First-principles data

optB88-vdW//rev-vdW-DF2 predicts that the Langmuir–Hinshelwood step SiH4* + F* → SiH3* + HF* on F-precovered (15.7 F per nm²), Si-terminated TaSi2(10-12) (lateral cell area: 1.53 nm²) (remark: the same calculation in rev-vdW-DF2 missed its lab check on clean surfaces' barriers; the surface itself rearranges; the layer rearranges into a lower form than its reference; the layer has a lower arrangement that the search missed; the search may have missed a lower arrangement of the layer; may include a further rebuilding of the surface; a lower path, on which other bonds change too, may exist) has a reverse activation energy relative to the separately adsorbed products of 1.43 eV. HSE06 ΔSCF on r2SCAN+rVV10 geometries gives a surface O atom (bonded to O and 3 La; 2.7 Å below the adsorbate-free surface's top heavy atom) beside reacted F2 (split into 2 × F (on La)) on hydroxylated hexagonal La2O3(0001), with 10.0 OH per nm² (coverage 0.83 per nm²) (remark: its lab check passed, but had no case like this; one of several forms of this termination; the surface is metastable, as it has a lower form; the substrate's O line converged slowly; other products may be lower; a little less sure, as it converged slowly) an O 1s binding energy shift relative to the substrate peak of 3.05 eV. optB88-vdW//rev-vdW-DF2 predicts that the reaction Al(acac)(CH3)* → Al(acac)* + CH3* on Al-terminated Ni2Al3(10-11) (acac: acetylacetonate) (remark: this method puts whole depositions too far uphill) has an energy of reaction with all species adsorbed separately of 0.37 eV. harmonic transition-state theory on optB88-vdW//rev-vdW-DF2 predicts that the reaction HfHCpCl2* → HfHCpCl* + Cl* on Hf/N-terminated HfN(100) (remark: the same calculation in rev-vdW-DF2 missed its lab check on barriers) has a log10(k1/s⁻¹), forward step, T = 200 °C of 9.1, a log10(k1/s⁻¹), forward step, T = 300 °C of 9.7, a log10(k1/s⁻¹), forward step, T = 400 °C of 10.1 and a base-10 logarithm of the per-site reverse rate constant in s⁻¹ at 300 °C and unit coverages of 10.0. r2SCAN gives vacancy-mediated Au diffusion in tungsten monocarbide (P-6m2) (substituting for W, as a complex with a vacant W site) (remark: this method missed its lab check) a diffusion activation energy at constant vacancy concentration of 3.08 eV. r2SCAN gives an O atom (bonded to 1 Ga and 3 Zn; 3.99 Å from the defect) at an O vacancy holding one H (charge +1; as H on metal; the missing O was bonded to 1 Ga and 3 Zn; nearest metals Ga at 1.8 Å, Zn at 2.3 Å, Zn at 2.4 Å, Zn at 2.5 Å and Zn at 3.6 Å) in amorphous gallium-zinc oxide (1:2 Ga:Zn) (remark: not checked against measurements; a learned potential made the glass; without the cell's charged background, about 0.2 eV higher per unit of positive charge; with the core hole its sign may differ) an O 1s XPS binding energy shift (initial-state approximation) referenced to the mean of all O sites in the defect-free film of 0.29 eV and an O 1s binding energy shift in the initial-state approximation, relative to the same atom without the defect of -0.04 eV. r2SCAN+rVV10 predicts that an isolated slab of 6 cation layers cleaved from bulk rutile TiO2 (P42/mnm) along the (110) plane (2×1 cell, bare, 1 Al_Ti + 1 H_i per 38 Å² cell, dopants in the outermost cation layer) (remark: not checked against measurements) has a solution energy (taking up corundum and H2O and giving off rutile TiO2) of -0.223 eV per Al and a ΔE_vac(doped) − ΔE_vac(undoped) with ΔE_vac taken as dopant-side face minus far face of -0.87 eV. r2SCAN predicts that a Zn atom (bonded to 4 O; 3.47 Å from the defect) at interstitial H (charge +1; as a hydroxyl; nearest metals Ga at 2.4 Å, Ga at 2.5 Å, Zn at 2.5 Å, Ga at 2.6 Å and Ga at 3.4 Å) in amorphous gallium-zinc oxide (2:1 Ga:Zn) (remark: such values missed their lab check; a learned potential made the glass; includes a lasting rearrangement of the glass; the sign means little, as η is near 1) has a ⁶⁷Zn NQCC (C_Q) of -25.6 MHz and an EFG asymmetry parameter η of 0.92. r2SCAN+rVV10 on rev-vdW-DF2 geometries predicts that an ordered monolayer of the phosphonic acid C6H7O3P (R-PO(OH)2 → RPO3H* + ½ H2, R = phenyl) on bare Pd(111) (remark: not checked against measurements; r2SCAN+rVV10's magnetism here may be an artefact; a small difference, which magnifies errors; at one density or more, without spin, though the layer may be magnetic) has a grafting energy per additional molecule between grafting densities of 3.81 and 4.36 nm⁻² (negative = favourable) of -1.1 eV and a grafting energy per additional molecule between grafting densities of 4.36 and 5.09 nm⁻² (negative = favourable) of -1.5 eV. r2SCAN predicts that an O atom (bonded to 2 Ga and 1 Zn; 3.31 Å from the defect) at interstitial H (charge -1; as a hydroxyl; nearest metals Zn at 2.4 Å, Zn at 2.5 Å, Ga at 2.6 Å, Ga at 2.8 Å and Zn at 3.0 Å) in amorphous gallium-zinc oxide (1:1 Ga:Zn) (remark: not checked against measurements; a learned potential made the glass; metals trap two of the electrons; includes a lasting rearrangement of the glass; without the cell's charged background, about 0.2 eV higher per unit of positive charge; with the core hole its sign may differ) has an O 1s XPS binding energy shift (initial-state approximation) referenced to the mean of all O sites in the defect-free film of -0.15 eV and an O 1s binding energy shift in the initial-state approximation, relative to the same atom without the defect of -0.57 eV. HSE06 on r2SCAN geometries gives an O atom (bonded to 3 In; 3.41 Å from the defect) at an O vacancy with one H 2.1 Å away (charge -1; as H on metal; the missing O was bonded to 3 In and 1 Zn; the metals nearest to the vacant site are In at 1.6 Å, In at 1.8 Å, Zn at 2.4 Å, In at 2.8 Å and In at 3.5 Å) in a-In–Ga–Zn–O with cation ratio In:Ga:Zn = 10:1:1 (remark: such values missed their lab check; a learned potential made the glass; it may ionize in a larger cell; metals trap two of the electrons, and in HSE06 such forms are almost never as stable as charge +1; the sign means little, as η is near 1) a nuclear quadrupole coupling constant C_Q of ¹⁷O of 6.17 MHz. transition-state theory with Eckart tunneling on r2SCAN-D4//ωB97X-D3(BJ) gives the gas-phase protolysis Sc(Me-amd)Cp2 + N2H4 → Sc(Me-amd)(NH2NH)Cp + CpH (Me-amd: N,N'-dimethylacetamidinate) (remark: the same calculation in ωB97M-V missed its lab check on rates) a log10 of the high-pressure-limit rate constant (cm³ molecule⁻¹ s⁻¹) at 100 °C of -25.8, a log10 of the high-pressure-limit rate constant (cm³ molecule⁻¹ s⁻¹) at 200 °C of -23.6, a log10 of the high-pressure-limit rate constant (cm³ molecule⁻¹ s⁻¹) at 300 °C of -22.1 and a log10 of the high-pressure-limit rate constant (cm³ molecule⁻¹ s⁻¹) at 400 °C of -21.0. r2SCAN + Kubo-Greenwood on PBEsol geometries gives antisite disorder in ScAl (Pm-3m) (long-range order parameter 0.00, where 1 is ordered and 0 random, begun with parallel moments, atoms at rest, averaged over directions, two spin channels in parallel) (remark: not checked against measurements; spin mixing could raise it; the lattice partly rebuilt itself on relaxing; a cell changed shape, which a film might not allow; this functional tends to overestimate metals' moments; relaxed without spin) a ρ0 of 181 uOhm cm. HSE06 predicts that a H–Ti defect pair (H_i–Ti_Hf) in hafnium zirconate (Pc) (polar orthorhombic phase, Hf and Zr in alternate (001) planes, charge 0, spin 1/2, about C1 symmetry, nucleus: Ti with 7 O at 2.08 to 2.36 Å and 1 H at 2.30 Å, part of the defect and with the most spin) (remark: transition-metal guests' couplings missed their lab check; the orbital term is left out, and may be large) has a dipolar hyperfine constant T for ⁴⁷Ti (A∥ = a_iso + 2T) of 17.7 MHz. HSE06 on r2SCAN geometries predicts that an H atom (neighbours Zn at 1.97 Å (which has 5 O), In at 1.98 Å (5 O), Zn at 2.03 Å (4 O); nearest O at 2.47 and 2.54 Å) at interstitial H (charge -1; as H on metal; nearest metals Zn at 2.0 Å, In at 2.0 Å, Zn at 2.0 Å, Zn at 2.3 Å and Zn at 3.1 Å) in amorphous indium-zinc oxide (2:1 In:Zn) (remark: such values missed their lab check, which had only other elements; a learned potential made the glass; it may ionize in a larger cell; usually not the lowest form at this charge) has a C_Q(²H) of -0.030 MHz and an EFG asymmetry parameter η of 0.52. HSE06-D3(BJ)//r2SCAN+rVV10 gives the reaction GaBr2* + F* → GaFBr2(g) at the added Ga atom (originally bonded to 6 F) on GaF3(01-12) plus one GaF3 unit (A = 2.01 nm² per surface cell) (remark: not checked against measurements; a state may be metastable) an etch product desorption energy of 2.27 eV.